crystal  symmetry  case  method  remark  result
Hf$_2$Ti$_5$N$_7$  R$\bar{3}$m, No. 166  oxygen replacing nitrogen (site 1 of 4), doped with 14.3% oxygen  PBEsol+DMFT  -  max. long-lived d moment (PM state) 0.099 μB; largest instantaneous d-shell magnetic moment 1.422 μB
Fr$_5$Br$_4$I  Immm, No. 71  -  hybrid DFT (HSE06)  -  a-axis length 5.359 Å; lattice parameter b 7.618 Å; c-axis lattice parameter 26.86 Å; mass density 4.731 g/cm³; average nearest-neighbour interatomic distance 3.753 Å; minimum nearest-neighbour distance 3.727 Å
NbSn2S6  R-3  -  TM  -  density of states within about 0.4 eV of the Fermi energy 0.255 states/eV per atom
Au2Sn3  R-3c  -  DFT (r2SCAN)  -  average volume per atom 24.9 Å^3/atom
HgTeSe2  C2/m  neutral Te vacancy, 36-atom cell, from the pure elements  HSE06+D3(BJ)  doubtful: it includes the strain energy of another functional's geometry  defect formation energy 1.84 eV
W$_2$MoGe$_2$Si$_4$  I4mm, No. 107  -  SevenNet-l3i5 (machine-learned potential)  -  Hill-averaged shear modulus G$_H$ 90.94 GPa; polycrystalline Young's modulus (Hill) 238.9 GPa; elastic stiffness coefficient c$_{11}$ 285.2 GPa; elastic stiffness coefficient c$_{12}$ 216.4 GPa; elastic stiffness coefficient c$_{13}$ 110.7 GPa; elastic stiffness coefficient c$_{33}$ 485.1 GPa
CaZn$_2$Al$_2$  -  (100)-oriented film, roughly 8 Å in thickness, outermost Al sites occupied by Ge  SOGGA  -  vacuum work function 3.90 eV
InGaAlAs$_3$  P3m1, No. 156  neutral arsenic vacancy (next to 3 Al and 1 In), 24 atoms/cell  WC  doubtful: the moment doesn't fit the electron count, so bands are partly filled on this k-mesh  computed energy of the lowest unoccupied state relative to the highest occupied state 0.000 eV
Mg$_6$AlO$_8$  Fm$\bar{3}$m, No. 225  neutral oxygen vacancy (5-fold site), 60 atoms/cell  DFT (r2SCAN)  -  mean outward displacement of first-shell atoms from the defect site 0.189 Å; largest host-atom relaxation distance 0.221 Å
HfCuAl$_5$  P4/mmm, No. 123  neutral hafnium vacancy, 28 atoms/cell  r²SCAN-L  -  density of states within about 0.4 eV of the Fermi energy 0.373 states/eV per atom
Sr$_2$IrAuIn$_4$  Amm2, No. 38  neutral indium vacancy (12-fold site), 32 atoms/cell  DFT (r2SCAN)  -  mean outward displacement of first-shell atoms from the defect site -0.030 Å; largest host-atom relaxation distance 0.305 Å
Ta5WCN5  Pm  F substituting for N (site 1 of 5), 1 in 10  r²SCAN+SOC  -  density of states within about 0.4 eV of the Fermi energy 0.269 states/eV per atom
hexagonal TiB$_2$  -  bismuth replacing titanium, site fraction 1/8  DFT (PBEsol)  -  density of states within about 0.4 eV of the Fermi energy 0.223 states/eV per atom
Co$_3$Pt$_4$Ni$_2$  C2/m, No. 12  -  DFT (PBEsol)  -  formation energy -0.07 eV/atom
Cr$_2$CoGe  F$\bar{4}$3m, No. 216  indium replacing germanium, site fraction 1/8  SOGGA  doubtful  density of states within about 0.4 eV of the Fermi energy 0.972 states/eV per atom; spin polarisation in the vicinity of the Fermi level 69.37 %; total magnetic moment per cell 7.361 μB; highest spin magnetic moment among all atomic sites 1.781 μB
NaTi5Se8  C2/m  neutral Se interstitial, 28-atom cell, from the pure elements  r²SCAN+SOC  doubtful: it includes the strain energy of another functional's geometry  defect formation energy 1.07 eV
TiPt$_4$S$_4$Se$_6$  P3m1, No. 156  neutral interstitial titanium, 45 atoms/cell  HSE06+D3(BJ)  -  density of states within about 0.4 eV of the Fermi energy 0.193 states/eV per atom
Fr$_4$HfTe$_4$  I$\bar{4}$2m, No. 121  -  PET-MAD-S 1.6+D3(BJ) (machine-learned potential)  -  lowest Γ-point phonon frequency excluding acoustic modes (imaginary reported as negative) 24.55 cm^-1
CdO  Fm$\bar{3}$m, No. 225  tungsten replacing cadmium, site fraction 1/16  optB88-vdW  -  density of states within about 0.4 eV of the Fermi energy 0.175 states/eV per atom
Ni$_4$SnSiO$_8$  F$\bar{4}$3m, No. 216  -  PBEsol+DMFT  -  max. long-lived d moment (PM state) 1.875 μB; largest instantaneous d-shell magnetic moment 1.908 μB
B2 VRu  Pm-3m  (110) surface, 8.4 Å film  DFT (PBEsol)  -  density of states within about 0.2 eV of the Fermi energy 1.071 states/eV per atom
(010) RaAg$_2$SiSe$_4$ surface  I222, No. 23  10.9-Å-thick slab  DFT (r2SCAN)  -  specific surface energy 0.28 J m⁻²
(100) Ta$_4$Pt surface  I4/m, No. 87  10.6-Å-thick slab  DFT-LDA  -  vacuum work function 4.08 eV
Ir3PtB8  Fmm2  -  PET-OMAD-S (machine-learned potential)  -  Hill-averaged shear modulus G$_H$ 68.95 GPa; polycrystalline Young's modulus (Hill) 190.9 GPa; max. Γ phonon freq. (computed cell) 803.5 cm^-1; mixing energy relative to IrB$_2$ and PtB$_2$ in the Pmmn structure 2.656 meV/atom; isotropic Poisson ratio (VRH) 0.385; polycrystalline longitudinal sound velocity 5.412 km/s